Crystal, Space group, Functional, E_above_hull [meV per atom], Cohesive energy E_c [eV per atom], Crystallographic density D_x [g/cm^3]
LaBSe3, P21/c, DFT-r2SCAN, 99, 4.75, 5.33